DFT results

ZnAu2SiS4 (#121) / PET-OMAD-S (machine-learned potential) / V/N 20 A^3/atom